Simulation summary

Within r2SCAN, the Σ9 (111)/(-1-15)[1-10] asymmetric tilt grain boundary in fcc Rh is found to have a shortest rhodium-rhodium distance of 2.49 Å.